Calculated properties

HSE06 ΔSCF on r2SCAN geometries gives a Ga atom (neighbours O at 1.82, 1.88, 1.89 and 1.89 Å; nearest metal Ga at 3.02 Å; 2.87 Å from the defect) at interstitial H (charge +1; as a hydroxyl; nearest metals Ga at 2.4 Å, Ga at 2.5 Å, Zn at 2.6 Å, Zn at 2.7 Å and Ga at 2.9 Å) in amorphous In-Ga-Zn oxide (In:Ga:Zn = 1:3:6) (remark: not checked against measurements; a learned potential made the glass; without the cell's charged background, about 0.2 eV higher per unit of positive charge) a Ga 2p core-level shift (CLS) from the mean Ga binding energy in the pristine film of 0.22 eV. HSE06 ΔSCF on r2SCAN geometries predicts that a metal with a share of the trapped electrons at an O vacancy holding one H (charge -1; with two electrons trapped on metals) in a-InGaZnO4 (cooling rate 270 K/ps) (remark: not checked against measurements; a learned potential made the glass; without the cell's charged background, about 0.2 eV higher per unit of positive charge; most sites may ionize in a larger cell; some sites include a lasting rearrangement of the glass; most sites are probably less stable than at charge +1) has an average Ga 2p binding energy shift for 7 sites occupied by Ga, with respect to the Ga average in the defect-free film of -0.83 eV, a lower end of the range of Ga 2p binding-energy shifts ΔE_b at 7 Ga sites (zero at the Ga mean of the film without defects) of -1.66 eV and a Ga 2p core-level shift (CLS) from the mean Ga 2p BE of the defect-free film, maximum across the 7 sites that are Ga of -0.26 eV. r2SCAN ΔSCF predicts that a Ga atom (with a share of the trapped electrons; neighbours O at 1.90, 1.90 and 2.00 Å; nearest metal Ga at 2.55 Å; 1.46 Å from the defect) at an O vacancy (charge 0; the missing O was bonded to 1 In and 2 Ga; nearest metals Ga at 1.5 Å, Ga at 1.7 Å, In at 2.3 Å, In at 3.5 Å and In at 3.6 Å) in amorphous In-Ga oxide (In:Ga = 1:1) (remark: not checked against measurements; a learned potential made the glass) has a Ga 2p core-level shift (CLS) from the mean Ga binding energy in the pristine film of -0.60 eV. LAK ΔSCF on r2SCAN geometries gives a Ga atom (neighbours O at 1.81, 1.82 and 1.90 Å; H at 1.62 Å; nearest metal Ga at 3.15 Å; 1.62 Å from the defect) at an O vacancy holding one H (charge +1; as H on metal; the missing O was bonded to 2 In and 1 Ga; nearest metals Ga at 1.7 Å, In at 2.1 Å, In at 2.3 Å, Ga at 3.4 Å and Ga at 3.5 Å) in amorphous In-Ga oxide (In:Ga = 1:2) (remark: not checked against measurements; a learned potential made the glass; without the cell's charged background, about 0.2 eV higher per unit of positive charge) a Ga 2p core-level shift (CLS) from the mean Ga binding energy in the pristine film of 0.26 eV. PBEsol ΔSCF on HSE06 geometries predicts that a Ga atom (bonded to 1 H at 1.83 Å and 4 N at 1.96 to 2.02 Å; bonded to the added H; 4.2 Å into the GaN from the interface at the N face (000-1) of GaN) at interstitial H (charge -1; 4.9 Å into the GaN from the interface at the N face (000-1) of GaN) in a stack of Al2SiO5-on-GaN heterostructure with (0001) substrate orientation (remark: atoms' shifts narrowly missed their lab check; one small model of the interface) has a Ga 2p chemical shift relative to the same atom in the absence of the defect of -0.68 eV, a Ga 2p chemical shift due to initial-state effects, relative to the same atom in the defect-free system of -0.66 eV and a final-state relaxation contribution to the Ga 2p BE shift vs. the same atom with no defect of -0.02 eV. LAK ΔSCF on r2SCAN geometries gives a Ga atom (neighbours O at 1.85, 1.86 and 1.94 Å; H at 1.49 Å; nearest metal Ga at 2.91 Å; 1.49 Å from the defect) at interstitial H (charge -1; as H on metal; nearest metals Ga at 1.5 Å, Ga at 2.5 Å, Ga at 2.8 Å, Ga at 3.2 Å and Ga at 3.4 Å) in amorphous Ga2O3 (a-Ga2O3) (remark: not checked against measurements; a learned potential made the glass; usually not the lowest form at this charge; without the cell's charged background, about 0.2 eV higher per unit of positive charge) a Ga 2p core-level shift (CLS) from the mean Ga binding energy in the pristine film of -0.45 eV. HSE06 ΔSCF on r2SCAN geometries gives a Ga atom (with a share of the trapped electrons; neighbours O at 1.81, 1.88 and 1.89 Å; nearest metal Zn at 2.70 Å; 3.35 Å from the defect) at interstitial H (charge -1; as a hydroxyl; nearest metals Zn at 2.2 Å, Zn at 2.4 Å, Zn at 2.5 Å, In at 3.0 Å and In at 3.1 Å) in amorphous phase of In-Ga-Zn-O with 3:2:1 cation stoichiometry (remark: not checked against measurements; a learned potential made the glass; the structure isn't a minimum in HSE06; it may ionize in a larger cell; metals trap two of the electrons, and in HSE06 such forms are almost never as stable as charge +1; without the cell's charged background, about 0.2 eV higher per unit of positive charge) a Ga 2p core-level shift (CLS) from the mean Ga binding energy in the pristine film of -0.49 eV. LAK ΔSCF on r2SCAN geometries predicts that a metal with a share of the trapped electrons at an O vacancy holding one H (charge -1; with two electrons trapped on metals) in amorphous phase of In-Ga-Zn-O with 4:2:3 cation stoichiometry (remark: not checked against measurements; a learned potential made the glass; without the cell's charged background, about 0.2 eV higher per unit of positive charge; most sites may ionize in a larger cell; some sites include a lasting rearrangement of the glass; most sites are probably less stable than at charge +1) has an average Ga 2p binding energy shift for 5 sites occupied by Ga, with respect to the Ga average in the defect-free film of -0.52 eV, a lower end of the range of Ga 2p binding-energy shifts ΔE_b at 5 Ga sites (zero at the Ga mean of the film without defects) of -0.68 eV, a Ga 2p core-level shift (CLS) from the mean Ga 2p BE of the defect-free film, maximum across the 5 sites that are Ga of -0.21 eV, an average In 3d binding energy shift for 27 sites occupied by In, with respect to the In average in the defect-free film of -0.44 eV, a lower end of the range of In 3d binding-energy shifts ΔE_b at 27 In sites (zero at the In mean of the film without defects) of -1.05 eV and an In 3d core-level shift (CLS) from the mean In 3d BE of the defect-free film, maximum across the 27 sites that are In of 0.19 eV. LAK ΔSCF on r2SCAN geometries predicts that a Ga atom (neighbours O at 1.82, 1.82, 1.82 and 1.91 Å; nearest metal Ga at 3.02 Å) in amorphous Ga-Zn oxide (Ga:Zn = 5:1) (defect-free, quenched sample 4) (remark: not checked against measurements; a learned potential made the glass) has a Ga 2p core-level shift (CLS) from the mean Ga binding energy in the pristine film of 0.08 eV. PBEsol ΔSCF on r2SCAN geometries gives Ca on Ga's site next to S on N's site in wurtzite GaN in P63mc (charge 0, atom: Ga with 3 N at 1.91 to 1.93 Å and 1 S at 2.23 Å, 2.2 Å from the defect) (remark: such values missed their lab check, which had only other elements) a Ga 2p core-electron binding energy shift (ΔCEBE) relative to the pristine lattice of 0.35 eV. LAK ΔSCF on r2SCAN geometries predicts that a Ga atom (neighbours O at 1.79, 1.79, 1.87 and 1.94 Å; nearest metal Ga at 2.69 Å; 2.29 Å from the defect) at interstitial H (charge +1; as a hydroxyl; nearest metals Ga at 2.3 Å, Ga at 2.5 Å, In at 2.5 Å, Ga at 2.6 Å and Ga at 3.0 Å) in amorphous In-Ga oxide (In:Ga = 1:5) (remark: not checked against measurements; a learned potential made the glass; without the cell's charged background, about 0.2 eV higher per unit of positive charge) has a Ga 2p core-level shift (CLS) from the mean Ga binding energy in the pristine film of -0.05 eV. HSE06 ΔSCF gives a Ga atom (bonded to 3 N at 1.96 to 1.98 Å; 1.9 Å from the defect's centre; 5.8 Å into the Al0.25Ga0.75N from the interface at the metal face (0001) of Al0.25Ga0.75N) at an N vacancy (charge +1; 5.8 Å into the Al0.25Ga0.75N from the interface at the N face (000-1) of Al0.25Ga0.75N) in a stack of Si3N4 on polar-face Al0.25Ga0.75N (remark: atoms' shifts narrowly missed their lab check; one small model of the interface) a Ga 2p chemical shift relative to the same atom in the absence of the defect of 0.27 eV. HSE06 ΔSCF gives a Ga atom (bonded to 4 N at 1.86 to 2.05 Å; 1.9 Å from the defect's centre; 1.5 Å into the GaN from the interface at the N face (000-1) of GaN) at an N dangling bond (backed by three Ga) (charge -1; 1.1 Å into the GaN from the interface at the N face (000-1) of GaN) in a stack of HfO2-on-GaN heterostructure with (0001) substrate orientation (remark: atoms' shifts narrowly missed their lab check; one small model of the interface) a Ga 2p chemical shift relative to the same atom in the absence of the defect of -0.73 eV. HSE06 ΔSCF gives a Ga atom (bonded to 4 O at 1.82 to 1.90 Å; 3.2 Å from the defect's centre; 3.5 Å into the amorphous InGaZn4O7 from the interface) at an O vacancy with added N (charge +2; spin moment 1 μB; 0.6 Å into the amorphous InGaZn4O7 from the interface) in a stack of bilayer of a-Al2O3 on top of a-InGaZn4O7 (remark: atoms' shifts narrowly missed their lab check; one small model of the interface; the mean of any spin-split line; includes a wider rearrangement of the stack) a Ga 2p chemical shift relative to the same atom in the absence of the defect of 0.17 eV. r2SCAN ΔSCF predicts that Ti_Zr–Ga_Zr in monoclinic zirconium oxide in P21/c, monoclinic (charge -1, atom: Ga with 6 O at 1.93 to 2.47 Å, part of the defect) (remark: such values missed their lab check, which had only other elements) has a Ga 2p binding energy minus that of gallium substituting for zirconium in charge state -1 of 0.02 eV, an initial-state contribution to the Ga 2p core-level shift relative to substitutional Ga on the Zr site in charge state -1 of 0.03 eV and a final-state contribution to the Ga 2p core-level shift relative to Ga on the Zr site in charge state -1 of -0.01 eV. HSE06 ΔSCF on r2SCAN geometries predicts that a Ga atom (neighbours O at 1.84, 1.88, 2.05 and 2.08 Å; H at 1.63 Å; nearest metal Zn at 2.89 Å; 1.63 Å from the defect) at an O vacancy holding two H (charge 0; as two H on metals; the missing O was bonded to 2 Ga and 2 Zn; nearest metals Zn at 1.9 Å, Ga at 2.0 Å, Ga at 2.1 Å, Zn at 2.4 Å and Zn at 3.4 Å) in amorphous phase of In-Ga-Zn-O with 1:3:2 cation stoichiometry (remark: not checked against measurements; a learned potential made the glass) has a Ga 2p core-level shift (CLS) from the mean Ga binding energy in the pristine film of -0.09 eV.